Simulation summary

HfZrGeP [R3m, rhombohedral] was studied in PBEsol+SOC, where its DOS within ~0.2 eV of EF equals 0.723 states/eV per atom and its avg. Fermi velocity vF equals 2.803 10⁵ m/s.